Crystal & System & Theory & Remark & log stability constant (log₁₀ K) at 25 °C & Standard molar Gibbs energy of reaction at 25 °C [kJ mol⁻¹] \\
\hline
Cr(HO$_{2}$)$_{2}$(H$_{2}$O)$_{4}$+ + HO$_{2}$- = Cr(HO$_{2}$)$_{3}$(H$_{2}$O)$_{3}$ + H$_{2}$O (aqueous) & ligand, in any protonation state: peroxide & ωB97M-V/SMD//B3LYP-D4 with no outer waters & this method missed its lab check; the method's mean absolute error on like measurements is 8.1 log units & 14.5 & -82.7 \\